cubic ZnHg3Se4 (zinc mercury selenide) (P-43m) by SCAN0 (remark: doubtful: it includes the strain energy of another functional's geometry) => mixing energy relative to ZnSe and HgSe in the F-43m structure 10.46 meV per atom